orthorhombic ordered InSe0.5S0.5 (space group No. 31)
functional: PBE+D3
conduction-band effective mass: 0.31 m₀

PbO (lead(II) oxide), nanosheet, -1.2% in-plane uniaxial strain perpendicular to the shortest lattice vector
functional: DFT-r2SCAN
conduction-band effective mass: 0.40 m₀

ordered W0.5Mo0.5SSe, nanosheet, +1.5% in-plane biaxial strain
functional: GFN1-xTB (tight binding)
conduction-band effective mass: 0.49 m₀

orthorhombic ordered Na0.5Li0.5GaSe2 (space group No. 20), ε_[010] = +0.5%, uniaxial
functional: DFT-PBE
conduction-band effective mass: 0.26 m₀

tetragonal FeGa3 (iron trigallide) (space group No. 136), biaxially strained by -1.2% in the (001) plane
functional: DFT-r2SCAN
conduction-band effective mass: 0.89 m₀

monoclinic Be3Zn3S4Se2 (space group No. 8), ε_[001] = +0.5%, uniaxial
functional: DFT-PBE
conduction-band effective mass: 0.22 m₀

monoclinic LaYAl2O6 (space group No. 6)
functional: SCAN
conduction-band effective mass: 0.52 m₀

monoclinic SiBr4 (silicon tetrabromide) (space group No. 14)
functional: r2SCAN+rVV10
conduction-band effective mass: 0.68 m₀